r2SCAN+rVV10 run on Y2FeS4 (Fd-3m, #227) finished: ρ = 3.67 g/cm3, energy relative to the most stable decomposition products = 89 meV per atom, cohesive energy of the solid = 5.50 eV atom⁻¹
DFT-r2SCAN run on ScZn2Ge3 (R-3m, #166) finished: ρ = 5.55 g/cm3, energy relative to the most stable decomposition products = 94 meV per atom, cohesive energy of the solid = 3.32 eV atom⁻¹, DOS(E_F) = 0.46 per eV per atom
DFT-r2SCAN run on SiB2O5 (Pbam) finished: ρ = 3.55 g/cm3, energy relative to the most stable decomposition products = 157 meV per atom, cohesive energy of the solid = 6.44 eV atom⁻¹
DFT-r2SCAN run on Nb2Mo2O11 (Cm) finished: ρ = 4.35 g/cm3, energy relative to the most stable decomposition products = 20 meV per atom, cohesive energy of the solid = 6.13 eV atom⁻¹
DFT-r2SCAN run on TaRhZn (P4/mmm, #123) finished: ρ = 12.78 g/cm3, energy relative to the most stable decomposition products = 36 meV per atom, cohesive energy of the solid = 5.41 eV atom⁻¹, DOS(E_F) = 0.57 per eV per atom
DFT-r2SCAN run on YScV2Ge2 (P4/nmm) finished: ρ = 5.51 g/cm3, cohesive energy of the solid = 4.90 eV atom⁻¹, DOS(E_F) = 0.283 per eV per atom
DFT-r2SCAN run on Co2NiPt (Cmcm, #63) finished: ρ = 12.83 g/cm3, energy relative to the most stable decomposition products = 13 meV per atom, cohesive energy of the solid = 5.05 eV atom⁻¹, DOS(E_F) = 0.59 per eV per atom
DFT-r2SCAN run on SrAl2S4 (I422) finished: ρ = 2.71 g/cm3, cohesive energy of the solid = 4.65 eV atom⁻¹
r2SCAN+rVV10 run on BiCd2Mn2InTe4 (Imm2) finished: ρ = 5.76 g/cm3, energy relative to the most stable decomposition products = 40 meV per atom, cohesive energy of the solid = 2.88 eV atom⁻¹
r2SCAN+U run on Cr2Ti3SiO10 (C2, #5) finished: ρ = 3.82 g/cm3, energy relative to the most stable decomposition products = 70 meV per atom
r2SCAN+rVV10 run on YZr4O3N3I4 (Pmm2, #25) finished: ρ = 5.38 g/cm3, cohesive energy of the solid = 6.06 eV atom⁻¹
r2SCAN+rVV10 run on K21Sm5Th3Sb16 (R3) finished: ρ = 3.66 g/cm3, energy relative to the most stable decomposition products = 117 meV per atom
DFT-r2SCAN run on NaYMgWO6 (P2_1, #4) finished: ρ = 6.05 g/cm3, energy relative to the most stable decomposition products = -14 meV per atom, cohesive energy of the solid = 6.11 eV atom⁻¹
r2SCAN+U run on Nb3MoO8 (Cm, #8) finished: ρ = 5.01 g/cm3, energy relative to the most stable decomposition products = 109 meV per atom
DFT-r2SCAN run on Ra2BaIrO6 (I4/m) finished: ρ = 8.57 g/cm3, energy relative to the most stable decomposition products = -44 meV per atom, cohesive energy of the solid = 5.09 eV atom⁻¹
r2SCAN+U run on Sr2YCoO5 (C2/m, #12) finished: ρ = 5.68 g/cm3, energy relative to the most stable decomposition products = 27 meV per atom
DFT-r2SCAN run on Sr4Ru2WO12 (R-3, #148) finished: ρ = 6.35 g/cm3, energy relative to the most stable decomposition products = 21 meV per atom, cohesive energy of the solid = 5.63 eV atom⁻¹
DFT-r2SCAN run on SrCu4O3 (I4_1/amd, #141) finished: ρ = 6.11 g/cm3, energy relative to the most stable decomposition products = 218 meV per atom, cohesive energy of the solid = 4.18 eV atom⁻¹, DOS(E_F) = 0.14 per eV per atom
DFT-r2SCAN run on TlGeSe3 (Aea2, #41) finished: ρ = 5.45 g/cm3, energy relative to the most stable decomposition products = 37 meV per atom, cohesive energy of the solid = 3.05 eV atom⁻¹
r2SCAN+U run on Mg2MnSc2V3O2(PO4)4(OH)F (P1, #1) finished: ρ = 3.15 g/cm3, energy relative to the most stable decomposition products = 109 meV per atom
r2SCAN+rVV10 run on SrSiN2 (P21/c) finished: ρ = 4.38 g/cm3, energy relative to the most stable decomposition products = -93 meV per atom, cohesive energy of the solid = 5.55 eV atom⁻¹
DFT-r2SCAN run on Ru6Si (P2_1/m, #11) finished: ρ = 11.37 g/cm3, energy relative to the most stable decomposition products = 35 meV per atom, cohesive energy of the solid = 6.22 eV atom⁻¹, DOS(E_F) = 0.65 per eV per atom
DFT-r2SCAN run on YGe3N5 (P2_1, #4) finished: ρ = 5.51 g/cm3, energy relative to the most stable decomposition products = 52 meV per atom, cohesive energy of the solid = 4.92 eV atom⁻¹
DFT-r2SCAN run on ZrAuIn (F-43m, #216) finished: ρ = 9.89 g/cm3, cohesive energy of the solid = 4.45 eV atom⁻¹